- Sc$_3$Hf$_2$ZrIr$_6$ [C2/m, No. 12]: r2SCAN average distance d$_{avg}$ from Hf to the 14 nearest atoms 3.000 Å, average distance d$_{avg}$ from Zr to the 14 nearest atoms 3.007 Å
- Sc$_3$HfZr$_2$Ni$_6$ [C2/m, No. 12]: r2SCAN average distance d$_{avg}$ from Hf to the 14 nearest atoms 2.908 Å